First-principles data

* Li4CuNCl2 (Immm): HISS computed bandgap 2.89 eV
* Al3AsP2 (P3m1): ωB97X computed bandgap 6.50 eV
* magnesium zinc oxide MgZnO2 (P-4m2): r2SCAN-L computed bandgap 2.20 eV [observed: Mg0.5Zn0.5O (alloy): band gap 4.5 eV (film)]
* InGeGaSe3 (Fmm2): HSE06 computed bandgap 0.00 eV
* lead aluminum tantalum oxide Pb2AlTaO6 (Fm-3m), with the lattice vectors of Ba2AlTaO6: SCAN+rVV10 computed bandgap 3.05 eV
* zirconium vanadium bromide ZrVBr6 (P-31m), at 1.5 GPa: HISS computed bandgap 3.02 eV
* Hf3S4Se2 (P3m1): HSE06+D3(BJ) computed bandgap 1.23 eV
* Co-Ag-Cu compound CoAg2Cu (P4/mmm): HSE06 computed bandgap 0.00 eV
* cesium sodium lanthanum iodide CsNa2LaI6 (R3): r2SCAN computed bandgap 3.46 eV
* cesium lithium aluminum chloride Cs2LiAlCl6 (Fm-3m), +1.5% equibiaxial strain in (111): HSE06 computed bandgap 5.28 eV
* barium strontium oxide Ba2SrO3 (P-3m1): HSE12 computed bandgap 4.19 eV
* As2F2O6Sn (P-3m1): LDA computed bandgap 2.10 eV
* As6Ga5In3P2 (R3m), (0001) plane strained biaxially by +1.6%, remaining dimensions unchanged: CAM-B3LYP computed bandgap 2.74 eV
* BiGa3SeTe5 (Cm): HISS computed bandgap 0.63 eV
* lithium strontium copper oxide LiSr2CuO4 (P4/mmm), with the lattice vectors of LiSr2AgO4: PBEsol (remark: doubtful: two programs disagree under PBEsol) computed bandgap 0.23 eV
* indium gallium antimonide InGa5Sb6 (R3), -1% equibiaxial strain in (0001): HSE06 computed bandgap 0.60 eV
* LaCu2Ga3 (P6/mmm), +0.8% biaxial strain in the (10-10) plane: HSE06 computed bandgap 0.00 eV
* Pb4CGe3 (P-4m2), +3% biaxial strain in the (001) plane: LDA computed bandgap 0.00 eV
* Hf4InGeN2 (P-6m2): HSE06 computed bandgap 0.00 eV
* MgFe2O3 (C2/m): HSE06 (remark: not the ground state; doubtful) computed bandgap 2.66 eV
* barium cobalt oxide BaCo2O6 (P-31m): PBEsol+DMFT computed bandgap 0.00 eV
* Cu4OSe (P-43m): r2SCAN0 computed bandgap 3.39 eV
* W6Al2GaC3 (Cm): PBEsol computed bandgap 0.00 eV
* Al5As2P2Sb (R3m): evGW@r2SCAN computed bandgap 1.29 eV